Calculated properties

orthorhombic MnCo2Sn3 (Cmmm), +1% biaxial strain in the (100) plane by r²SCAN → average DOS within approximately ±0.2 eV of the Fermi level 0.618 states/eV per atom, DOS spin polarization near E_F -16.35 %, max. atomic spin moment m_s 3.578 Bohr magnetons
tetragonal Au2Cu2SnBi (I4mm) by MACE-MPA-0 (machine-learned potential) → ΔH_f 0.0 eV/atom
InGa3Al2P6 (C222) by Hartree-Fock → theoretical band gap 7.6 eV
V2GaN MAX phase by r2SCAN+D3(BJ)-ATM → average DOS within approximately ±0.2 eV of the Fermi level 0.761 states/eV per atom